Calculated properties

| crystal | system | functional | remark | EA [eV] |
|---|---|---|---|---|
| BiScTe$_{3}$ | sheet | DFT (LDA) | doubtful | 3.55 |
| PtPdSe$_{2}$S$_{2}$ | sheet, uniaxial strain ε$_{xx}$ = +1%, x ∥ shortest lattice vector | PBEsol+SOC | doubtful | 4.52 |
| PbSn$_{3}$O$_{4}$ | sheet | DFT-HSE06 | doubtful | 2.61 |
| CdSeMoO$_{6}$ | sheet | HSE06@PBE | - | 4.59 |
| Sb4S3SeTe2 | sheet, +1.2% uniaxial strain in its plane, at right angles to a shortest lattice vector | PBE+D3(BJ) | doubtful | 4.49 |
| SnS$_{2}$ | sheet | HSEsol | - | 5.12 |
| SnPtS$_{4}$ | sheet, uniaxial strain ε$_{xx}$ = +2%, x ∥ shortest lattice vector | DFT-PBEsol | - | 4.90 |
| ZrS$_{2}$ | sheet, +2.4% in-plane uniaxial strain perpendicular to the shortest lattice vector | DFT (LDA) | - | 5.45 |
| Sn$_{2}$PtSSe$_{5}$ | sheet | DFT-PBEsol | doubtful | 4.72 |
| BiSb$_{3}$S$_{3}$Te$_{3}$ | sheet, biaxial strain ε$_{∥}$ = +3% | DFT-HSE06 | doubtful | 4.50 |
| HgCl$_{2}$ | sheet | DFT-r2SCAN | - | 4.94 |
| ordered BiGaSe$_{0.5}$TeS$_{1.5}$ | sheet | r²SCAN+rVV10 | doubtful | 5.02 |
| GaS | sheet | DFT-PBEsol | - | 3.76 |
| MgCl$_{2}$ | sheet | PBE0@PBE | - | 1.35 |
| ordered TiS$_{1.5}$Se$_{0.5}$ | sheet, uniaxial strain ε$_{xx}$ = +1%, x ∥ shortest lattice vector | DFT (LDA) | - | 6.10 |
| ordered W$_{0.5}$Mo$_{0.5}$Se$_{2}$ | sheet, +3.6% in-plane uniaxial strain perpendicular to the shortest lattice vector | DFT-HSE06 | - | 3.75 |
| MoTe$_{4}$Br | sheet, +2% in-plane uniaxial strain perpendicular to the shortest lattice vector | DFT-PBEsol | - | 4.01 |
| InSe | sheet, biaxial strain ε$_{∥}$ = +1.5% | DFT-PBE | - | 4.75 |
| SbScSe$_{2}$Te | sheet | DFT-PBEsol | doubtful | 4.07 |
| MgCdBr4 | sheet | DFT (LDA) | - | 3.82 |
| GeTe | sheet, biaxial strain ε$_{∥}$ = -1% | WC | - | 3.50 |
| GeSe | sheet, +0.5% biaxial strain in its plane | DFT-HSE06 | doubtful | 3.04 |
| ordered Sn$_{0.5}$Ge$_{0.5}$Se | sheet | DFT-HSE06 | doubtful | 3.54 |
| ordered InTe$_{0.5}$Se$_{0.5}$ | sheet, biaxial strain ε$_{∥}$ = +2% | DFT-r2SCAN | - | 3.83 |
| ordered Sn$_{0.5}$Ge$_{0.5}$HfO$_{3}$ | sheet, biaxial strain ε$_{∥}$ = +0.5% | DFT-PBEsol | doubtful | 2.79 |
| ZrPtSe$_{2}$Te$_{2}$ | sheet | WC | doubtful | 4.55 |
| PbZrBr$_{6}$ | sheet, biaxial strain ε$_{∥}$ = +3% | HSE06@PBE | - | 3.60 |
| Cd2AsBr | sheet, +0.8% uniaxial strain in its plane, at right angles to a shortest lattice vector | DFT-r2SCAN | doubtful | 4.40 |
| Mo3S5Te | sheet, +2% biaxial strain in its plane | HSE06@PBE | doubtful | 3.49 |
| ordered MoS$_{1.5}$Se$_{0.5}$ | sheet | DFT-r2SCAN | doubtful | 3.88 |
| CuBr | sheet, fixed CuI cell | DFT-PBEsol | - | 3.73 |
| ordered MoS$_{0.5}$Se$_{1.5}$ | sheet | DFT-PBE | doubtful | 3.88 |